Computed values

wurtz-stannite Ag2HgGeS4 (Pmn21); DD-r2SCANH with spin-orbit coupling; calculated energy gap: 1.47 eV
MgSiP2 (I-42d), temperature: 300; Boltzmann equation in PET-MAD, on a structure that the potential relaxed and DFT didn't; proportion of lattice thermal conductivity due to interband phonon tunnelling at room temperature (Boltzmann transport, machine-learned interatomic potential): 0.94 %; τ_4ph⁻¹/τ_tot⁻¹ for heat-carrying phonons at room temperature (machine-learned potential, Boltzmann equation): 6.7 %; phonon MFP at 50% of cumulative κ_L at room temperature from the Boltzmann transport equation with an MLIP: 198.0 nm; MLIP lattice thermal conductivity in the a direction at room temperature from the phonon BTE: 29.82 W m⁻¹ K⁻¹; κ_lat along the b axis at room temperature from the phonon Boltzmann equation with a machine-learned potential: 29.82 W m⁻¹ K⁻¹; lattice thermal conductivity κ_L in the c direction at room temperature from the phonon BTE with a machine learning interatomic potential: 28.55 W m⁻¹ K⁻¹
Hf6ON (#148), temperature: 300, mass of: O, mass: 100.0; Boltzmann equation in r2SCAN, with O's mass set to 100 (remark: without scattering by electrons; metallic, and in good metals electrons carry most of the heat; the lattice part leaves out scattering by electrons, so may be too high); κ_l,avg (300 K, BTE, r2SCAN, mass of one element modified): 11.25 W m⁻¹ K⁻¹; maximum directional κ_L at room temperature from the r2SCAN phonon Boltzmann transport equation with one element's mass modified: 12.75 W m⁻¹ K⁻¹; r2SCAN BTE phonon thermal conductivity κ_ph in the direction of poorest heat conduction at room temperature, with one element assigned a different mass: 10.49 W m⁻¹ K⁻¹; lattice thermal conductivity anisotropy κ_max/κ_min at room temperature with one element's mass changed (BTE, r2SCAN): 1.22; direction-averaged κ_L at room temperature without isotope scattering (r2SCAN phonon BTE, modified atomic mass for one element): 11.52 W m⁻¹ K⁻¹; lattice thermal conductivity along the a axis at room temperature from the Boltzmann transport equation in r2SCAN with the atomic mass of one element changed: 10.49 W m⁻¹ K⁻¹
Ca2PrRh (#63); r²SCAN; average interband ε_2 from 800 to 2500 nm: 34.2; mean absorption cross section per unit volume of a small sphere in water at wavelengths from 700 to 1350 nm: 6.4 μm² per μm³; mean absorption cross section per unit volume of a small sphere in water at wavelengths from 400 to 700 nm: 21.7 μm² per μm³
ordered Hf0.5Zr0.5B2 (#47); r²SCAN; total magnetic moment per atom: 0.00 μ_B/atom
TlCu4S3 (#123); r²SCAN; total magnetic moment per atom: 0.00 μ_B/atom
Sc6WO12 (#148); Boltzmann equation in r2SCAN; r2SCAN BTE coherent share of κ_lat at room temperature: 13.59 %; ratio of largest to smallest principal lattice thermal conductivity at room temperature from the phonon Boltzmann equation at the r²SCAN level: 1.30; worst-direction phonon thermal conductivity k_ph at room temperature (Boltzmann transport, r2SCAN): 5.42 W m⁻¹ K⁻¹; mean phonon Γ/ω at room temperature (r2SCAN BTE): 2.64 %; mean κ_lat at room temperature obtained by solving the phonon Boltzmann equation with r2SCAN force constants: 5.96 W m⁻¹ K⁻¹; r²SCAN κ_l,avg at room temperature and grain size d = 20 nm: 2.78 W m⁻¹ K⁻¹
FeCo2B (Pnma), (111) surface; r²SCAN; surface energy per unit area: 2.69 J m⁻²
ZnCl2 (I-42d); r2SCAN with the gap of HSE06, with independent particles; maximum principal index of refraction at λ = 1310 nm: 1.76
α-MnSe (#225); HSE; calculated energy gap: 2.31 eV; vs measured: band gap = 2.5 eV (NaCl type)
CdSnSbP (#24); r²SCAN; density: 5.32 g cm⁻³; energy above the convex hull of competing phases: 46 meV atom⁻¹; cohesive energy per atom: 2.65 eV atom⁻¹
Sb2Te3(01-18) (#166); DFT-LDA; workfunction: 4.54 eV; vs measured: Sb2Te3 (R-3m): work function = 4.45 eV (bulk material)